Calculated properties

## alpha-germanium, Fe_i, at the measured lattice, charge +1, spin 3/2, about C3v symmetry, nucleus: Ge with 4 Ge at 2.45 to 2.53 Å and 1 Fe at 2.79 Å, 2.79 Å from the atom with the most spin, mean of 3 alike
DD-PBE0 on HSE06 geometries results
remark: the isotropic part lacks core polarization
a_iso(⁷³Ge): -3.93 MHz
⁷³Ge axial hyperfine parameter b (defined by A∥ = a + 2b): -0.52 MHz